We ran LDA on NbSe₄W (space group P-6m2, #187) and found that its lowest optical phonon at the zone centre (negative if imaginary) is 26.53 cm⁻¹.

When tetragonal rutile O₂Sn (biaxially strained by -2% in the (110) plane) is calculated with SevenNet-0 (machine-learned potential), the lowest optical phonon at the zone centre (negative if imaginary) is 83.84 cm⁻¹.

When Al₄As₃Sb (space group Pmm2, #25) is calculated with PBEsol, the lowest optical phonon at the zone centre (negative if imaginary) is 64.22 cm⁻¹.

When TlCuMnN2 (space group P-4m2) is calculated with PET-OMat-S (machine-learned potential), the lowest optical phonon at the zone centre (negative if imaginary) is -35.68 cm⁻¹.